Computed values

Formula  Space group  System  Functional  Remark  ΔE_sub [eV]
AlGa6Sb7  Cm  Pb at the Ga position (site 2 of 6), 1 of 18 replaced  MACE-MPA-0 (machine-learned potential)  -  0.8
FeMn2Sr3O9  P3m1  Rb at the Sr position (site 2 of 3), 1 of 9 replaced  optB88-vdW  doubtful: it includes the strain energy of another functional's geometry  4.7
AuSbS2  P-1  Hf at the Sb position, 1 of 8 replaced  HSE06  doubtful: it includes the strain energy of another functional's geometry  -2.1
Al4Y3Ge2  P31m  As at the Ge position, 1 of 6 replaced  PBEsol  -  -0.4
BiAt  C2/m  Pb at the Bi position (5-fold site), 1 of 12 replaced  r2SCAN+D3(BJ)  -  -0.1
MgCd2SSe2  Imm2  Sb substituting for Se, 1 in 10  LDA  doubtful: it includes the strain energy of another functional's geometry  2.6
BiInO4  P2/c  Ga at the In position, 1 of 4 replaced  MS2  doubtful: it includes the strain energy of another functional's geometry  -0.2
thortveitite-type scandium disilicate  -  Ti at the Si position, 1 of 8 replaced  optB86b-vdW  doubtful: it includes the strain energy of another functional's geometry  -0.4
HfCu2  I4/mmm  Nb substituting for Hf, 1 in 9  MACE-MPA-0 (machine-learned potential)  -  1.0
NiAs-type titanium(II) sulfide  -  Ag at the Ti position, 1 of 18 replaced  PBEsol  -  3.7
Zn5Mg3S5Te3  P3m1  As at the S position (site 5 of 5), 1 of 15 replaced  LDA  doubtful: it includes the strain energy of another functional's geometry  2.1
Sb4Te3  C2/m  Mo substituting for Sb (site 4 of 4), 1 in 24  PET-OMat-S (machine-learned potential)  doubtful: it includes the strain energy of another functional's geometry  0.9
CaCuBN  P4/nmm  Na substituting for Ca, 1 in 8  PBEsol  -  2.2
Pd5La3Si  C2/m  Ni at the Pd position (12-fold site), 1 of 20 replaced  PBEsol  -  0.9
In3La9O2  P-3m1  Ge at the In position (site 2 of 2), 1 of 6 replaced  PBEsol  -  -0.1
L12 AgPt3  Pm-3m  Nb at the Pt position, 1 of 24 replaced  PBEsol  -  -2.0
Pd3In  Pm-3m  Sr substituting for In, 1 in 8  PET-OMAD-S (machine-learned potential)  -  0.8
SnRhZr  P-62c  Pb at the Sn position, 1 of 12 replaced  optB88-vdW  doubtful: it includes the strain energy of another functional's geometry  0.8
MgAl2O4 spinel  Fd-3m  Mn substituting for Al, 1 in 16  r²SCAN  -  3.6
SnHfSr2O6  I4/m  In at the Sn position, 1 of 4 replaced  PBEsol  -  2.7
tantalum disilicide (TaSi2)  P3112  Ru at the Ta position, 1 of 9 replaced  PBEsol  -  0.7
ZnAu9Mg2  P4/mmm  Ga at the Au position (site 1 of 4), 1 of 18 replaced  HSE06  doubtful  0.0
stannite ZnCu2GeTe4  -  Ta at the Zn position, 1 of 4 replaced  MACE-MPA-0 (machine-learned potential)  -  1.7
Mg2CrMn3S8  R-3m  P substituting for S (next to 1 Mg and 3 Mn), 1 in 16  SevenNet-l3i5 (machine-learned potential)  -  1.2